Calculations on an O atom (bonded to 2 Ga and 1 Zn; 3.64 Å from the defect) (the lower in shift of 2 such) at interstitial H (charge -1; as H on metal; nearest metals Zn at 1.6 Å, Ga at 1.9 Å, Ga at 2.9 Å, Ga at 2.9 Å and Ga at 3.0 Å) in amorphous gallium zinc oxide with an atomic Ga:Zn ratio of 2:1 with r2SCAN (remark: not checked against measurements; a learned potential made the glass; usually not the lowest form at this charge; without the cell's charged background, about 0.2 eV higher per unit of positive charge; with the core hole its sign may differ) yield an O 1s binding energy shift in the initial-state approximation, relative to the O mean in the pristine film of -0.62 eV and an O 1s binding energy shift without final-state effects, relative to the same atom in the absence of the defect of -0.05 eV. With rev-vdW-DF2, we obtain for Ir(C2H4)2(acac) adsorbed on Ir(111) precovered with 5.0 C2H5 per nm² (1.61 nm² cell, acac: acetylacetonate) a net Bader charge of the adsorbate of 0.08 e, an adsorption-induced work function shift Δφ of -0.10 eV and a maximum harmonic vibrational wavenumber of the adsorbate of 3106 cm⁻¹. With LDA on PBEsol geometries, we obtain for chemical (antisite) disorder in Al1 Os1 (space group Pm-3m, #221) (degree of long-range order 0.75 on a scale from 0 (random) to 1 (ordered), ferromagnetic initial guess) (remark: relaxed without spin) an average magnitude of the atomic magnetic moments of 0.00 μ_B and a largest local magnetic moment magnitude of 0.50 μ_B. With ωB97M-V//ωB97X-D3(BJ), we obtain for the gas-phase ligand exchange GeCl4 + Ga(CH3)3 → GeCl3CH3 + Ga(CH3)2Cl (remark: not checked against measurements) an enthalpy change from reactants to products at 298 K of -100.7 kJ/mol, a ΔG_rxn (100 °C, 1 bar) of -105.9 kJ/mol, a ΔG_rxn (200 °C, 1 bar) of -107.6 kJ/mol, a ΔG_rxn (300 °C, 1 bar) of -109.3 kJ/mol and a ΔG_rxn (400 °C, 1 bar) of -111.0 kJ/mol. With HSE06, we obtain for interstitial C in ordered In0.5Al0.5P (space group P-4m2, #115) (remark: a lower state may be missing; this method missed its lab check) a (0/+1) defect level above the top of the valence band of 1.16 eV, a (0/+1) defect level below the bottom of the conduction band of 1.11 eV, a (-1/0) defect level above the top of the valence band of 1.40 eV and a (-1/0) defect level below the bottom of the conduction band of 0.86 eV. With HSE06 at r²SCAN's lattice, we obtain for a N-on-O substitution neighboring an Al-on-Ge substitution in rutile germanium dioxide (space group P42/mnm, #136) (charge +4, C1 symmetry, local vibrational mode: the 3rd highest of 4 found about its light atoms, mainly a stretch of O-Al) (remark: its lab check passed, but had no case like this; the defect has a further local mode, which wasn't calculated; further local modes may be missing) a harmonic vibrational frequency of 959 cm⁻¹. With r²SCAN ΔSCF on r²SCAN+rVV10 geometries, we obtain for a C atom (in a molecule with no bond to the surface; bonded to 3 H and O) of intact adsorbed SiMe3(OMe) on Ru(0001) with a quarter monolayer of atomic oxygen adsorbed at hcp hollows in a (2×2) arrangement (at a coverage of 0.99/nm²) (remark: not checked against measurements) a core-level C 1s binding-energy shift (relative to C bonded to 3 H and O in gaseous SiMe3(OMe), after adding the adsorbate-free surface's work function) of -0.79 eV, an initial-state part of the C 1s shift (relative to C bonded to 3 H and O in gaseous SiMe3(OMe), after adding the adsorbate-free surface's work function) of 1.34 eV and a final-state (screening) part of the C 1s shift (relative to C bonded to 3 H and O in gaseous SiMe3(OMe), after adding the adsorbate-free surface's work function) of -2.13 eV. With PBEsol, we obtain for randomly placed In atoms on Si sites in TiSi2 (space group Fddd) (11.9 per 100 lattice sites, or 18% of the Si sites) a d_min(In–In) of 2.70 Å, a minimum interatomic distance r_min for In-Ti pairs of 2.61 Å, a minimum interatomic distance r_min for In-Si pairs of 2.59 Å, a d_min(Ti–Ti) of 2.91 Å, a minimum interatomic distance r_min for Ti-Si pairs of 2.46 Å and a d_min(Si–Si) of 2.42 Å. Calculations on the band of the O-H stretch of OH bonded to Si (the higher in wavenumber of 2 such; one mode per cell) at the reacting site after the step O-SiMe3* + Si2Cl6 → O-Si(SiCl3)Cl2* + SiMe3Cl (earlier: SiMe3(NMe2) binds at O-H and loses NMe2 as HNMe2; SiCl3 = trichlorosilyl) on hydroxylated (101) face of α-cristobalite SiO2 with 4.9 OH nm⁻² present as single silanols (lateral cell size 1.6 nm²) with r²SCAN+rVV10 (remark: the product may have lower forms) yield a ⟨d⟩ of the stretching bonds of 0.960 Å and a bond-projected interatomic force constant in Cartesian coordinates of 50.4 eV/Å². Calculations on a P-on-Si substitution neighboring a F-on-O substitution in sinoite (disilicon dinitride oxide) (most favourable atomic arrangement for each defect charge) with r2SCAN (remark: not checked against measurements) yield a ΔV_rel (q = +1, EF = EV) of 3.1 Å³ and a relaxation volume in charge state +1 with the Fermi level at the conduction band minimum of 13.7 Å³. With r²SCAN on r²SCAN+rVV10 geometries, we obtain for a C atom (in C2H3O2, which has no bond to the surface; bonded to 2 O and C) of reacted acetic acid (split into C2H3O2 (with no bond to the surface) and H (on N)) on (NH2 + H)/AlN(10-10) (one Al-NH2 bond per top Al, one N-H bond per top N) (at a coverage of 1.08/nm²) (remark: other products may be lower) a ground-state partial charge on C from Bader analysis of 1.67 e, a QTAIM charge of C in the presence of the core hole, including the hole's charge of 0.46 e and a core-hole-induced increase in the adsorbate's Bader electron count (overestimates CT) of 0.14. Calculations on the reaction Al(CH3)Cl2* → Al(CH3)Cl* + Cl* on Al/Cu-terminated θ-CuAl2(101) with r²SCAN+rVV10//rev-vdW-DF2 (remark: this method puts whole depositions too far uphill) yield a reaction energy at infinite separation of the adsorbed species of 0.01 eV. Calculations on the recoil ejection of ZrF from the surface of (-111) surface of monoclinic ZrO2, originally clean, then F-substituted (O replaced by 2 F, 10.5 per nm²) (kick along the outward surface normal applied to ZrF as a unit, bridging ligands included, 3 Zr-O, 4 Zr-F and 1 F-Zr surface bonds, Zr 4.33 Å beneath the topmost atom, 1.33 nm² supercell, T = 0 K) with r²SCAN molecular dynamics (remark: not checked against measurements; may be off, as the trajectory didn't conserve energy well; it passes close to another atom; the threshold for a recoil of one of its atoms alone could be quite different) yield a threshold recoil energy for ejection of Zr as ZrF2O of 19.3 eV. With RPBE on rescaled r²SCAN geometries, we obtain for tantalum nitride (space group Fm-3m, #225) (remark: not checked against measurements) an area-normalized bulk ballistic conductance G_bal/A along [1-10] at room temperature of 1.62 ×10¹⁵ S/m². With PBEsol, we obtain for the band of the Si-Cl stretch of Cl bonded to Si (one mode per cell) at the reacting site after the step SiHCl3(g) → SiHCl2* + Cl* (at two neighbouring top atoms (bare Si and bare Si)) on otherwise H-covered Si(111) (1.2 nm² cell) (remark: not checked against measurements; the product may have lower forms; rough, from few k-points) an IR band intensity per simulation cell (sum over both field directions parallel to the surface) of 1.2 km/mol. Calculations on interstitial F neighboring a Fe-on-Ga substitution in gallium nitride (most favourable atomic arrangement for each defect charge) with HSE06 (remark: not checked against measurements) yield a ΔV_rel (q = -1, EF = EV) of 9.3 Å³, a relaxation volume in charge state -1 with the Fermi level at the conduction band minimum of 3.2 Å³, a ∂E^f/∂ε_biax, (001) plane, tensile ε > 0, q = -1, EF = VBM of -155 meV/%, a dE_f/dε for uniaxial stress ∥ [100] (ε > 0 in tension, q = -1, EF = E_VBM, min. over orientations) of -53 meV/% and an upper limit over orientations of the formation energy vs. tensile strain slope, uniaxial stress along [100], charge -1, Fermi energy at the valence band edge of -51 meV/%. Calculations on a Zn atom (with a share of the trapped electrons; neighbours O at 1.90, 2.03 and 2.09 Å; nearest metal Zn at 2.43 Å; 2.95 Å from the defect) at interstitial H (charge -1; as a hydroxyl; nearest metals Zn at 2.5 Å, Zn at 2.5 Å, In at 2.7 Å, In at 2.9 Å and Zn at 3.0 Å) in amorphous indium zinc oxide with an atomic In:Zn ratio of 1:2 with r²SCAN ΔSCF (remark: not checked against measurements; a learned potential made the glass; it may ionize in a larger cell; metals trap two of the electrons, and in HSE06 such forms are almost never as stable as charge +1; includes a lasting rearrangement of the glass; without the cell's charged background, about 0.2 eV higher per unit of positive charge) yield a Zn 2p core-level binding energy shift relative to the Zn average in the defect-free film of -0.02 eV. With r²SCAN on HSE06 geometries, we obtain for a Pd-on-Si substitution in β-silicon nitride (space group P63/m, #176) (charge 0, spin 1, about C1 symmetry, nucleus: N with 2 Si at 1.72 to 1.73 Å and 1 Pd at 1.98 Å, 1.98 Å from the atom with the most spin) (remark: the ground state is unsure) a spin density integrated over the atom's Voronoi cell of 0.146 electrons. Calculations on Sn substituting for Ru in amorphous Ru80P20 (mean across local environments, one per site) with r2SCAN (remark: not checked against measurements; a learned potential made the glass; sites were chosen for an easy hop of the host's atom) yield a dopant–vacancy pair binding energy, adjacent Ru vacancy, positive if attractive of 0.54 eV. Calculations on oxygen vacancy in amorphous indium–lanthanum oxide (In:La atomic ratio 5:1) (O site adjacent to 4 × In, average of 4 such sites) with HSE06 (remark: a learned potential made the glass; probably too shallow; leaves out levels buried in the valence band; some of its traps are shallow in r2SCAN, and may ionise in a larger cell) yield a filled Kohn-Sham defect level relative to the conduction band minimum, charge 0 of -0.89 eV. Calculations on C on O's site in HfZrO4 (space group Pc) (on the O site with 2 Hf + 2 Zr neighbours at a mean 2.19 Å, net spin 0 μB at charge +2 and 1 μB at charge +1, in a metastable form at charge +1) with HSE06 (remark: it has rearranged away from the named sites; one charge is never the lowest (negative U)) yield a (+1/+2) defect level above the top of the valence band of 4.39 eV and a (+1/+2) defect level below the bottom of the conduction band of 1.23 eV. Calculations on Sb on Ga's site in β-Ga2O3 (space group C2/m) (on the Ga site with 6 O neighbours at a mean 2.00 Å, net spin 1 μB at charge +1 and 0 μB at charge 0) with r²SCAN + one-dimensional multiphonon theory with HSE06 coupling (remark: one charge is never the lowest (negative U); from an extrapolated curve; near or past the s-wave limit, so it only shows fast capture; such values missed their lab check badly, and real capture can be far faster) yield a σn (direct multiphonon, 300 K, q = +1) of 4.7e-13 cm². Calculations on rutile-structured TiO2 with Ti-site co-substitution of 2 Sc and 1 Mo per 16-f.u. supercell (lowest-energy supercell configuration found, free of stress, orthorhombic Fmm2, axes of the undistorted rutile cell, a ≤ b) with PBEsol on r²SCAN+rVV10 geometries (remark: not checked against measurements; the rutile cell can't hold a distortion that may lower it; functionals give different space groups) yield an a-axis Born effective charge averaged over the Mo atoms of 8.10 e, a ⟨Z*bb⟩ of Mo of 8.10 e, an average Born effective charge of Mo along the c axis of 7.72 e, an a-axis Born effective charge averaged over the O atoms of -2.98 e, a ⟨Z*bb⟩ of O of -2.98 e and an average Born effective charge of O along the c axis of -3.59 e. Calculations on a Ga atom (bonded to 5 O; 3.60 Å from the defect) at an O vacancy (charge +2; the missing O was bonded to 2 In and 1 Ga; nearest metals Ga at 2.0 Å, In at 2.0 Å, In at 2.5 Å, In at 3.4 Å and In at 3.4 Å) in amorphous In-Ga oxide (In:Ga = 2:1) with HSE06 on r²SCAN geometries (remark: such values missed their lab check; a learned potential made the glass) yield a gallium-71 quadrupolar coupling C_Q of 15.3 MHz.